Simulation summary

Crystal, Symmetry, Method, Remark, "Energy of mixing ΔE_mix (reference states: LiCl and NaCl, both in space group P63/mmc) [meV per atom]"
orthorhombic ordered Na₀.₅Li₀.₅Cl, "Amm2, No. 38", HISS, doubtful: the cell and its end members may not have kept one structure, 46.55